Computed values

| compound | space group | system | functional | adsorption energy of Cl by RPBE [eV] | adsorption energy of OH by RPBE [eV] | adsorption energy of Cl less that of OH by RPBE [eV] |
|---|---|---|---|---|---|---|
| Hf5ZrZn6 | No. 65 | (001)-oriented surface | RPBE | -2.71 | -2.22 | -0.49 |